PBEsol+DMFT run on manganese aluminum oxide Mn6Al2O in #164 finished: largest local d moment surviving at long times in the paramagnet = 3.357 μ_B, max. instantaneous d moment = 3.562 μ_B
PBEsol+DMFT run on Ir-Pd compound IrPd8 in #139, using the IrFe8 cell parameters finished: largest local d moment surviving at long times in the paramagnet = 0.052 μ_B, max. instantaneous d moment = 0.735 μ_B, quasiparticle mass renormalization = 1.067
PBEsol+DMFT run on Co-In-Ni compound Co5In2Ni in #160 finished: largest local d moment surviving at long times in the paramagnet = 1.180 μ_B, max. instantaneous d moment = 1.740 μ_B, quasiparticle mass renormalization = 2.639
PBEsol+DMFT run on Cs2LiMnI6 in P-3m1 finished: largest local d moment surviving at long times in the paramagnet = 4.418 μ_B, max. instantaneous d moment = 4.496 μ_B